First-principles data

monoclinic Y-Cu-Ga compound YCu2Ga3 (51-1) surface (C2/m) by r2SCAN+rVV10 => work function 4.21 eV
rhombohedral Ta-Mo compound Ta2Mo5 (20-25) surface (R-3m) by r²SCAN => work function 3.89 eV
trigonal Bi2 Sb1 Se3 (0001) surface (P-3m1) by r2SCAN+D4 => work function 4.88 eV
Hf2Be2Ga (P4/mbm), (301) surface by r²SCAN => work function 3.87 eV
triclinic Ag-Au-Cd compound Ag6Au3Cd2 (210) surface (P-1) by r²SCAN => work function 4.53 eV
orthorhombic palladium sulfide (Pd2S) (Cmcm), (010) surface by r²SCAN => work function 5.34 eV
orthorhombic lanthanum tin oxide (La6Sn3O2) (Cmmm), (101) surface by r²SCAN => work function 2.83 eV
monoclinic scandium gallium telluride (Sc4GaTe3) (P2/c), (121) surface by r²SCAN => work function 3.64 eV
Hf3CS3 (I4132), (310) surface by r²SCAN => work function 4.32 eV
tetragonal dysprosium iron silicide (DyFeSi) (P4/nmm), (001) surface by r²SCAN => work function 2.53 eV
HoNiGa4 (Cmcm), (112) surface, no spin by r²SCAN => work function 4.25 eV
tetragonal Ba6 O2 Sb3 (001) surface (I4/mmm) by r²SCAN => work function 3.23 eV
Heusler Co2TiAl (210) surface by r²SCAN => work function 4.09 eV
orthorhombic Y-Hg-Cd compound YHgCd2 (010) surface (Cmcm) by r²SCAN => work function 3.90 eV
tetragonal As1 Ce1 O1 (101) surface (I4/mmm) by r²SCAN => work function 3.77 eV
tetragonal lutetium nickel germanide (LuNi2Ge2) (I4/mmm), (105) surface, ISPIN = 1 by r2SCAN+rVV10 => work function 4.28 eV
rhombohedral Pd-Ag compound PdAg6 (0001) surface (R-3m) by PBEsol => work function 4.17 eV
tetragonal zirconium copper phosphide (Zr4CuP) (P4/mcc), (201) surface by r²SCAN => work function 3.53 eV
Sc2C (P-3m1), (0001) surface by r2SCAN+rVV10 => work function 3.84 eV
rhombohedral potassium gold germanide (K4Au7Ge2) (R-3m), (01-15) surface by r²SCAN => work function 3.10 eV
orthorhombic Sr-Au-Al compound SrAu2Al5 (100) surface (Immm) by r²SCAN => work function 4.19 eV
monoclinic Sr-Pd-Al compound Sr2PdAl2 (100) surface (C2/c) by r²SCAN => work function 2.26 eV
rhombohedral calcium aluminum germanide (Ca2Al3Ge) (R-3m), (0001) surface by r²SCAN => work function 2.88 eV
orthorhombic lanthanum lead arsenide (La5Pb2As) (Pbam), (201) surface by r2SCAN+rVV10 => work function 3.29 eV